DFT results

cubic ordered InSb0.25P0.75 (P-43m) (on the lattice of In4SbAs3) was studied in LDA, where its bulk modulus equals 43 GPa.

Mg3Zn2O5 (Immm) was studied in PBE, where its bulk modulus equals 155 GPa.